First-principles data

compound & space group & case & functional & result \\
\hline
BaAuZn2Sn & I4mm & - & r2SCAN & lowest zone-center optical phonon frequency (negative if imaginary) 48.85 cm-1 \\
SrMgCu₂ & No. 166 & - & PBEsol & lowest zone-center optical phonon frequency (negative if imaginary) 82.80 cm-1; 300 K lattice-scattering resistivity in the basal plane 8.527 micro-ohm cm; c-axis electron-phonon resistivity at 300 K 18.43 micro-ohm cm; e-ph coupling constant 0.308; mean free path le of conduction electrons at 300 K 12.03 nm \\
strontium orthogermanate (Sr₂GeO₄) & No. 40 & -2% isotropic strain within the (010) plane & r2SCAN & lowest zone-center optical phonon frequency (negative if imaginary) 85.87 cm-1; mean electronic dielectric constant ε∞ 3.177; n_avg (long-wavelength limit, mean over directions) 1.782 \\
Ba₂AgCuBi₂ & No. 187 & - & MACE-MPA-0 (machine-learned potential) & lowest zone-center optical phonon frequency (negative if imaginary) 45.70 cm-1 \\
Mg₄TeSe₃ & No. 221 & -1% isotropic strain within the (111) plane & PBEsol+D3(BJ)-ATM & lowest zone-center optical phonon frequency (negative if imaginary) 49.05 cm-1 \\
Cu₂NiSiO₄ & No. 10 & uniaxial [001] strain of +1.6% & PBEsol & lowest zone-center optical phonon frequency (negative if imaginary) 85.85 cm-1 \\
LaH₂I & No. 164 & - & rVV10 & lowest zone-center optical phonon frequency (negative if imaginary) 38.96 cm-1 \\
Pt₃Pd₂ & No. 164 & - & EAM (force field) & lowest zone-center optical phonon frequency (negative if imaginary) 41.16 cm-1 \\